RPBE//r²SCAN+rVV10 predicts that the reaction SiH4(g) → SiH3* + H* (dissociative adsorption) at the two atoms of one dimer (bare Ge and bare Ge) on clean Si(001) 2×1 (lateral cell area of 2.36 nm²) (remark: not checked against measurements) has an adsorption energy prior to reaction, negative for binding of 0.17 eV and a reaction energy with the separated reactants as the zero of energy, to the product of -0.94 eV.